formula & space group & case & functional & remark & result \\
\hline
Cu2O(100) slab with 5.6 bridge-bonded OH per nm² (native Cu oxide model) & - & aniline adsorbed, lateral cell area 1.43 nm², under 10 Pa of gas & transition-state theory on optB88-vdW//r2SCAN+rVV10 & not checked against measurements & base-10 logarithm of the equilibrium fractional coverage of the intact adsorbate at 250 °C, without reactions -5.3 \\
gas-phase reaction GeMe3Et → GeHMe3 + C2H4 & - & - & ωB97M(2)//PBE0-D3(BJ) & not checked against measurements & ΔH(298 K) of reaction 118.0 kJ/mol \\
the third transition state in the aqueous cleavage of the Si-O bond of Si(OSiH3)2F-OSiH3 (a cluster model of SiO2) by water (helped by NH3) & - & 3 further explicit waters, etchant at 1 mol/L, associative path; at this point: Si-O breaks and H transfer & B3LYP-D4/C-PCM & - & length of the Si–O bond to the leaving group 2.290 angstrom; magnitude of the imaginary vibrational frequency 123 cm⁻¹ \\
Cu(111) with one Cu atom 2.1 Å below the surface replaced by W & - & - & BEEF-vdW on rescaled rev-vdW-DF2 geometries & the same calculation in rev-vdW-DF2 missed its lab check on pure metals & E_f(W_Cu) with respect to solid W and Cu 2.36 eV; E_segr from a like site at 4.1 Å depth to this site (negative if exothermic) 0.12 eV \\
gaseous MoOF3 & - & - & ωB97X-D3(BJ) & - & electric dipole magnitude 1.41 D \\
WCl5 adsorption complex on clean Rh(111) & - & not dissociated, surface concentration 1.01E14 cm-2 & r2SCAN+rVV10 & the clean slab may have lower forms; at best metastable, as a reacted form is lower in r2SCAN+rVV10 & surface distortion energy 0.35 eV; molecular deformation energy on adsorption 2.45 eV; interaction energy of the deformed adsorbate and surface -7.38 eV; non-local dispersion part of the adsorption energy -0.99 eV; change in zero-point vibrational energy on adsorption 0.02 eV; maximum harmonic frequency of the adsorbate 344 cm⁻¹ \\
clean W(110) surface & - & MoOCl4 adsorbed on a full inhibitor layer of aniline (bound by aniline → C6H6N* + ½ H2; 2.0 per nm²), slab cell with a surface area of 1.48 nm² & transition-state theory on optB88-vdW//r2SCAN+rVV10 & not checked against measurements; with estimated vibrations & activation energy of non-dissociative desorption at 400 °C (Arrhenius) 5.01 eV; log10 of the molecular desorption rate constant in s⁻¹ at 250 °C -30.3; log10 of the molecular desorption rate constant in s⁻¹ at 400 °C -19.5; log10 of the molecular desorption rate constant in s⁻¹ at 550 °C -12.7 \\
splitting of chemisorbed BBB into adsorbed B2 and a boron adatom on Si-terminated TaSi2(10-12) & - & - & harmonic transition-state theory on optB88-vdW//rev-vdW-DF2 & the same calculation in rev-vdW-DF2 missed its lab check on barriers; the saddle has no imaginary mode on a rigid slab & log10 of the backward rate constant in site⁻¹ s⁻¹ at 300 °C and unit coverages 8.9 \\
SiH3CH3(a) → CH3(a) + SiH3(a) on the Si-terminated (111) surface of TiSi2 with the C54 structure & - & - & RPBE//rev-vdW-DF2 & the reactant is unbound in this method, so this means little & intrinsic activation energy of the surface step, from the adsorbed reactant 0.86 eV \\
P-doped Σ13 (510)[001] symmetric tilt grain boundary in bcc Mo & - & optimal segregation site, A = 0.76 nm² per solute atom & r²SCAN & - & shortest P-Mo distance from the solute 2.43 angstrom; Bader charge of solute P -1.29 e; Voronoi volume of the P solute 12.3 Å3 \\
single gas-phase pair of neutral F and Ga atoms & - & most stable electronic state found, plus sign indicates excess positive charge on the Ga side & scalar-relativistic r2SCAN & - & permanent dipole moment (PDM) at R = 1 Å -2.55 D; permanent dipole moment (PDM) at R = 1.1 Å -1.94 D; permanent dipole moment (PDM) at R = 1.2 Å -1.37 D; permanent dipole moment (PDM) at R = 1.3 Å -0.80 D; permanent dipole moment (PDM) at R = 1.4 Å -0.21 D; permanent dipole moment (PDM) at R = 1.5 Å 0.40 D \\
Janus 2H WSSe monolayer (no substrate) with substitutional Re_W & - & - & rev-vdW-DF2 & such values missed their lab check & E(+1/0) - E_VBM 1.11 eV; E_CBM - E(+1/0) 0.64 eV; CTL (+1/0) w.r.t. vacuum -4.53 eV; E(0/-1) - E_VBM 1.81 eV; E_CBM - E(0/-1) -0.06 eV; CTL (0/-1) w.r.t. vacuum -3.83 eV \\
amorphous In-Zn oxide (In:Zn = 1:2) & - & O atom (bonded to 2 In and 1 Zn; to 2 In and 2 Zn without the defect; 3.46 Å from the defect) at an O vacancy holding one H (charge +1; as H on metal; the missing O was bonded to 1 In and 2 Zn; nearest metals Zn at 1.9 Å, In at 2.0 Å, Zn at 2.0 Å, In at 3.2 Å and Zn at 3.3 Å) & r²SCAN & such values missed their lab check; a learned potential made the glass & C_Q (e²qQ/h) of ¹⁷O 5.46 MHz; EFG tensor asymmetry 0.88 \\
amorphous InGaZnO4 (cooled at 270 K/ps) & - & In atom (bonded to 6 O; 3.65 Å from the defect) at interstitial H (charge +1; as a hydroxyl; nearest metals Zn at 2.6 Å, Zn at 2.6 Å, Zn at 2.7 Å, In at 2.9 Å and Ga at 3.1 Å) & LAK on r2SCAN geometries & such values missed their lab check, which had only other elements; a learned potential made the glass & ¹¹⁵In C_Q 229 MHz \\
monoclinic zirconium dioxide & - & nitrogen at an interstitial site, charge 0, spin 1/2, about C1 symmetry, nucleus: N with 1 O at 1.38 Å and 3 Zr at 2.20 to 2.74 Å, part of the defect and with the most spin & PBEsol on HSE06 geometries & this charge is never the stable one & a_iso(¹⁴N) 15.1 MHz; nitrogen-14 anisotropic hyperfine parameter (A∥ − a)/2 32.4 MHz; e²Qq/h (¹⁴N) -5.38 MHz; ∫(ρ↑ − ρ↓) dV over the atom's Voronoi cell 0.620 electrons \\
Mo3Si & Pm-3n & (210) surface, outer planes as cut: Mo4Si/Mo/Si/Mo at depths of 0.0/0.5/1.1/1.6 Å & rev-vdW-DF2 & not checked against measurements & work function Φ 4.67 eV \\